Computed values

With PBE, we obtain for GeHf2N4 (space group Pm) a mean distance between the hafnium site and the 4 closest atoms of 2.041 Å. With PBE, we obtain for GeHf3O8 (space group C2) a mean distance between the hafnium site and the 4 closest atoms of 1.947 Å. With r2SCAN, we obtain for HfGeSiO6 (space group P2) a mean distance between the hafnium site and the 4 closest atoms of 1.927 Å.